When Sc3GaO (Pmmm, #47) is calculated with vdW-DF3-opt2, the N(E) within ~0.2 eV of E_F is 0.547 states/eV per atom and the relative energy vs. the Pm-3m polymorph is 93.60 meV atom⁻¹.

When Ga4GeBi2Se (I-42m, #121) is calculated with GGA-PBEsol, the N(E) within ~0.2 eV of E_F is 0.061 states/eV per atom.

When WPt (Pmma, #51) is calculated with LDA, the N(E) within ~0.2 eV of E_F is 0.668 states/eV per atom and the Fermi-surface average of v_F is 3.948 10⁵ m/s.

When MnPd5 (P-62m, #189) is calculated with HSE (remark: not the ground state), the N(E) within ~0.2 eV of E_F is 0.523 states/eV per atom, the spin polarisation near the Fermi level is -59.20 %, the modulus of rigidity (Hill average) is 48.64 GPa, the polycrystalline Young's modulus (Hill) is 132.1 GPa, the elastic constant C11 is 228.5 GPa and the elastic constant C12 is 127.9 GPa.

We ran LDA on Y2Ir2Cu (Immm) and found that its N(E) within ~0.2 eV of E_F is 0.591 states/eV per atom.

We ran TM on L12 TaRh3 and found that its N(E) within ~0.2 eV of E_F is 0.505 states/eV per atom and its Fermi-surface average of v_F is 5.338 10⁵ m/s.

We ran MS2 on PbGe4Si (P3m1, #156) and found that its N(E) within ~0.2 eV of E_F is 0.113 states/eV per atom.

We ran TASK on WPt5 (R32) and found that its N(E) within ~0.2 eV of E_F is 0.781 states/eV per atom.

When Ga2AlPSb2 (P3m1) (+1.5% uniaxial strain along [1-100]) is calculated with LDA, the N(E) within ~0.2 eV of E_F is 0.049 states/eV per atom.

When ScCu4In (F-43m) is calculated with MS2, the N(E) within ~0.2 eV of E_F is 0.104 states/eV per atom.

When Mo3Rh2Pt (P-6m2, #187) is calculated with LDA, the N(E) within ~0.2 eV of E_F is 0.834 states/eV per atom.

We ran HSE on TaNi6Cd (P4/mmm, #123) and found that its N(E) within ~0.2 eV of E_F is 0.472 states/eV per atom.

We ran LDA on Mg2AuAg (Fm-3m) and found that its N(E) within ~0.2 eV of E_F is 0.277 states/eV per atom and its Fermi-surface average of v_F is 12.51 10⁵ m/s.

When IrGe2 (Pnnm, #58) is calculated with r²SCAN, the N(E) within ~0.2 eV of E_F is 0.367 states/eV per atom.

We ran LDA on Mo2P3 (P-6m2, #187) (+2.25% biaxial strain in the (0001) plane) and found that its N(E) within ~0.2 eV of E_F is 0.206 states/eV per atom, its strain-induced change in total energy is 12.34 meV atom⁻¹ and its half-trace of the in-plane stress tensor (compression negative) is 5.808 GPa.

When Hf2MnRh (P4/mmm) is calculated with r²SCAN, the N(E) within ~0.2 eV of E_F is 0.223 states/eV per atom, the modulus of rigidity (Hill average) is 87.27 GPa, the polycrystalline Young's modulus (Hill) is 226.9 GPa, the elastic constant C11 is 342.4 GPa, the elastic constant C12 is 111.2 GPa and the elastic constant C13 is 110.9 GPa.